Computed values

formula	symmetry	system	method	remark	result
zinc-blende SiGe	F-43m	P on Ge's site next to a vacancy of Si, an ordered alloy, charge -1, spin 1, about C3v symmetry	DD-PBE0 on HSE06 geometries	the ground state is unsure	net spin on all the Ge atoms 1.25 electrons; net spin on all the P atoms 0.01 electrons; net spin on all the Si atoms 0.74 electrons
alpha-quartz GeO2	-	V_O-V_O, charge +1, spin 1/2, about C1 symmetry	r2SCAN on HSE06 geometries	this charge is never the stable one	net spin on all the Ge atoms 0.68 electrons; net spin on all the O atoms 0.32 electrons